First-principles data

## α-NiS, biaxial ε_∥ = +1.2%, (11-20) plane
GGA-PBEsol results
density of states within about 0.2 eV of the Fermi energy: 0.617 states/eV per atom
total energy per atom referenced to zero strain: 1.581 meV/atom
average in-plane normal stress (+ tensile, − compressive): 1.805 GPa

## NbSSe (P-3m1, trigonal)
DFT-LDA results
density of states within about 0.2 eV of the Fermi energy: 0.881 states/eV per atom